First-principles data

Compound  System  Functional  Highest force resisting detachment of SiF₃ from the surface [eV/Å]  Upward displacement of the SiF₃ at maximum restoring force [Å]  Angle between the SiF₃ velocity and the surface normal at the moment of escape [°]  Tangential translational energy of the SiF₃ fragment as it breaks free of the surface [eV]  Rotational and vibrational kinetic energy of SiF₃ on leaving the surface [eV]  Instantaneous kinetic energy of the substrate atoms as the SiF₃ breaks clear [eV]
Si0.5Ge0.5(100)-(2×1), with one H on each dimer atom, then modified (H replaced by F: 6.5 per nm²)  recoil ejection of SiF3 from the surface, single trajectory, recoil energy 3.594 eV, whole SiF₃ group kicked along the outward surface normal, 1 Si–Ge bond to the surface, group's Si atom 0.98 Å below the topmost atom, 1.22 nm² cell, 0 K  r2SCAN molecular dynamics  2.04  0.65  26  0.04  0.02  0.25